DFT results

Crystal; Symmetry; System; Functional; First inflection of the O K edge with a whole hole [eV]; First peak of the O K edge with a whole hole [eV]; Cross-section at the first peak of the O K edge with a whole hole [Mb]; Tallest peak of the O K edge with a whole hole [eV]
Sc₂Cr₃O₁₂ (scandium(III) chromate); Fmm2; element: O, hole: whole; r2SCAN, with a whole hole; 529.3; 529.8; 0.947; 531.3